## amorphous Ga-Zn-O with Ga:Zn = 1:2, O atom (neighbours Ga at 1.81 Å (which has 3 O), Ga at 1.85 Å (4 O), Zn at 1.92 Å (3 O); 2.54 Å from the defect) at an O vacancy (charge 0; the missing O was bonded to 3 Ga and 1 Zn; nearest metals Ga at 1.6 Å, Ga at 1.7 Å, Ga at 2.1 Å, Zn at 2.4 Å and Ga at 3.1 Å), 1 eV broadening, energy scale calibrated to ZnO's measured peak
LAK with a full core hole on r2SCAN geometries results
remark: such values missed their lab check; a learned potential made the glass
peak energy of the O K-edge absorption (5th of 5 peaks): 546.0 eV